Compound	Symmetry	Case	Functional	Remark	Result
Hf2NiPdGe2	P-4m2	-	r2SCAN	-	average volume per atom 17.7 Å³/atom
(BF$_{3}$)(CF$_{4}$)$_{2}$(ClO$_{2}$F)	P1, no. 1	(1 $\bar{1}$ 0) facet	r2SCAN+rVV10	-	γ$_{surf}$ 0.09 J m⁻²
NiGeO$_{3}$	R$\bar{3}$, no. 148	-	r2SCAN+U	-	shear modulus G 106 GPa; E 273 GPa
NdCrOSe2	C2/m	-	r2SCAN	4f moments left out; the magnetic order is undecided	site magnetic moment (max.) 2.93 μ_B; saturation magnetization 0.00 T; energy gain of the FM state over the most stable alternative spin configuration -4 meV per magnetic atom
ordered In$_{0.4}$Al$_{0.6}$As	I$\bar{4}$m2, no. 119	-	r2SCANh	-	calculated band gap 1.80 eV
bismuth(III) oxide	Iba2, no. 45	-	r2SCAN	-	ion-clamped dielectric constant (r²SCAN) 5.60
LuMn$_{4}$CuBe$_{9}$As$_{10}$	Cm, no. 8	temperature: 300	r2SCAN	without scattering by spins	isotopically pure average lattice thermal conductivity at 300 K (r2SCAN, BTE) 1.77 W m⁻¹ K⁻¹
NiPt$_{2}$Sn$_{4}$	R$\bar{3}$m, no. 166	-	r2SCAN	-	ΔH$_{f}$ -0.41 eV per atom
Cu$_{3}$Sn$_{2}$Si$_{3}$P$_{6}$	I$\bar{4}$3m, no. 217	-	HSEsol	-	net spin moment 0.00 μB per atom
CsTi$_{2}$SbO$_{6}$	P$\bar{1}$, no. 2	-	r2SCAN	-	net spin moment 0.00 μB per atom
SrYbHf2O6	Pmn21	-	r2SCAN	-	density ρ 8.99 g cm⁻³; decomposition energy (negative if stable) 11 meV per atom; atomization energy per atom 6.98 eV per atom
MgZr$_{6}$Al$_{3}$C$_{8}$	Pm, no. 6	wavelength: 633, thickness: 10	r2SCAN, from the optical spectrum	-	Drude plasma energy ħω_p 3.69 eV
MgSc$_{2}$O$_{4}$	Fd$\bar{3}$m, no. 227	temperature: 300	Boltzmann equation in the hybrid HSE06	-	direction-averaged lattice thermal conductivity κ$_{lat}$ at 300 K from the HSE06 phonon BTE 23.15 W m⁻¹ K⁻¹; lattice thermal conductivity along the least conductive direction at 300 K (BTE, HSE06) 23.15 W m⁻¹ K⁻¹; max-to-min anisotropy ratio of the phonon thermal conductivity at 300 K from HSE06 BTE calculations 1.00; average phonon broadening relative to mode frequency at 300 K from the BTE with the HSE06 hybrid functional 1.10 %; wave-like tunneling fraction of κ$_{L}$ at 300 K from the Boltzmann transport equation with HSE06 2.95 %
LaBeB$_{3}$O$_{7}$	Pc, no. 7	-	r2SCAN	-	average volume per atom 8.5 Å³/atom
Sc$_{3}$WMo$_{2}$C$_{6}$	Cm, no. 8	-	r2SCAN	-	average volume per atom 11.1 Å³/atom
ordered ScGaTi$_{2}$Ta$_{0.25}$Nb$_{0.75}$SbO$_{12}$	Cm, no. 8	-	HSE06	-	calculated smallest direct gap 3.98 eV